DFT results

Task: estimate the r²SCAN+rVV10 result for Cr2PaSe6 (chromium protactinium selenide) in C2/m.
Answer: maximum ρλ over the transport axes 134 ×10⁻¹⁶ Ω m² and degree of spin polarization of the current 15 %

Task: estimate the DFT (r2SCAN) result for the La-Ag-Sn compound La3Ag2Sn in Cmmm.
Answer: d_NN(La–Ag) 3.30 Å and d_NN(La–Sn) 3.35 Å

Task: estimate the DFT (r2SCAN) result for Fe6Si (iron silicide) in R-3m.
Answer: theoretical electronic band gap 0.00 eV

Q: What does DFT (r2SCAN) give for Ti2V2Rh in I4/mmm?
A: The average Bader charge of Ti is 1.09 e, the average Bader charge of V is -0.26 e and the average Bader charge of Rh is -1.66 e.

Q: What does DFT (r2SCAN) give for Hf3TiRh2 in P4mm?
A: The 450 nm reflectance is 50 %, the 550 nm reflectance is 60 %, the 633 nm reflectance is 56 % and the 650 nm reflectance is 56 %.

Task: estimate the DFT (r2SCAN) result for the Mg-Rh-Cu-Ga compound MgRh4CuGa2 in P4/mmm.
Answer: d_NN(Rh–Cu) 2.57 Å, d_NN(Rh–Ga) 2.57 Å and d_NN(Mg–Rh) 2.62 Å

Task: estimate the DFT (r2SCAN) result for the Ca-Ag-Ga compound Ca4Ag3Ga in Pmm2.
Answer: maximum ρλ over the transport axes 27.3 ×10⁻¹⁶ Ω m²

Task: estimate the r²SCAN+U result for TlCu5V3O13 (thallium copper vanadium oxide) in P-1.
Answer: EFG V_zz (Tl) -2.96 ×10²¹ V/m² and η_Q(Tl) 0.67

Q: What does DFT (r2SCAN) give for Al2SiSe in I-42d?
A: The average QTAIM atomic volume of Al is 8.5 Å³, the average QTAIM atomic volume of Si is 40.0 Å³ and the average QTAIM atomic volume of Se is 36.7 Å³.

Q: What does r²SCAN+rVV10 give for C7H8ClNO3S in Cc?
A: The d_NN(H–N) is 1.04 Å, the d_NN(C–H) is 1.08 Å, the d_NN(C–C) is 1.38 Å, the d_NN(O–S) is 1.46 Å and the d_NN(C–Cl) is 1.74 Å.

Q: What does DFT (r2SCAN) give for the La-Ru-Sn compound La3Ru2Sn3 in C2/m?
A: The absorptive part of the interband relative permittivity at 0.5 eV is 53, the absorptive part of the interband relative permittivity at 0.75 eV is 42, the absorptive part of the interband relative permittivity at 1 eV is 34, the absorptive part of the interband relative permittivity at 1.25 eV is 28, the absorptive part of the interband relative permittivity at 1.5 eV is 27 and the absorptive part of the interband relative permittivity at 2 eV is 21.

Task: estimate the DFT (r2SCAN) result for the Sc-Mg-Al compound ScMg2Al in Pmmm (remark: metallic, and in good metals electrons carry most of the heat).
Answer: ratio of bulk to shear moduli (K/G) 1.74, longitudinal wave velocity 6.54 km s⁻¹, S-wave velocity V_S 3.73 km s⁻¹, v_m 4.14 km s⁻¹, Debye temperature θ_D 451 K and κ_L,min 1.0 W/m-K